First-principles data

Task: estimate the HSE06+D3(BJ) result for an S vacancy near the interface of an amorphous HfO2 layer on a WS2 monolayer (1.5 Å from interface 2 on the monolayer WS2 side, 3-fold W-coordinated site) (remark: one site in one model; one charge is only metastable; this method missed its lab check).
Answer: transition level above valence band of monolayer WS2 (-1/-2) 2.17 eV, transition level below conduction band of monolayer WS2 (-1/-2) -0.10 eV, transition level above valence band of amorphous HfO2 (-1/-2) 3.52 eV and transition level below conduction band of amorphous HfO2 (-1/-2) 2.03 eV